DFT results

Task: estimate the SevenNet-l3i5 (machine-learned potential) result for the (001) face of tetragonal Ge1 O4 Sn1 [I41/a] (film thickness 10.9 Å).
Answer: surface energy per unit area 0.40 J/m²